DFT results

amorphous HfO2 between TiN(001) electrodes with 5.2 more O per nm², Hf atom (bonded to 7 O at 2.07 to 2.36 Å; 2.9 Å from the defect's centre; 2.7 Å into the amorphous HfO2 from the electrode's outer plane) at O on N's site (in the electrode's outer plane) in a stack by LAK ΔSCF on r²SCAN geometries (remark: atoms' shifts narrowly missed their lab check; one small model of the interface; the stack has a lower, rebuilt form; the shift's zero is unsure by a few tenths of an eV; the frozen core made Hf's shifts 21% too large in test molecules) -> Hf 4f core-level shift (CLS) referenced to the average binding energy 3 to 5.5 Å from the metal in amorphous HfO2 with the defect absent 0.32 eV
HfSiO4 (I4_1/amd, tetragonal), complex of an interstitial hydrogen atom and a silicon-site vacancy, charge -3, atom: Hf with 8 O at 2.01 to 2.59 Å, 2.7 Å from the defect by PBEsol ΔSCF on r²SCAN geometries (remark: such values missed their lab check, which had only other elements; the frozen core may make Hf's shifts 10 to 20% too large) -> Hf 4f core-level shift (CLS) referenced to the ideal bulk crystal -1.61 eV
monoclinic HfO2 (P21/c), interstitial Hf, charge +2, atom: Hf with 7 O at 2.05 to 2.26 Å, 4.2 Å from the defect by HSE06 ΔSCF on r²SCAN geometries (remark: such values missed their lab check, which had only other elements; the frozen core may make Hf's shifts 10 to 20% too large) -> Hf 4f core-level shift (CLS) referenced to the ideal bulk crystal 0.40 eV
HfO2 on Al2O3 (both amorphous), Hf atom (bonded to 7 O at 2.06 to 2.27 Å; 5.8 Å into the amorphous HfO2 from the interface) in a stack by PBEsol ΔSCF on HSE06 geometries (remark: atoms' shifts narrowly missed their lab check; one small model of the interface; the frozen core made Hf's shifts 21% too large in test molecules) -> Hf 4f binding energy shift relative to the average inside the amorphous HfO2 0.13 eV, initial-state shift ΔE_B of the Hf 4f level relative to its mean in the interior of the amorphous HfO2 0.14 eV, final-state contribution to the Hf 4f core-level shift relative to the mean line inside the amorphous HfO2 -0.01 eV